First-principles data

ordered Sr$_{0.5}$Ca$_{0.5}$P [P-62m]; DD-RSH-CAM with spin-orbit coupling; calculated band-gap energy 1.33 eV
Li$_3$IrIn$_4$(100) slab [I4/mmm]; r2SCAN+rVV10; surface energy γ 0.84 J m-2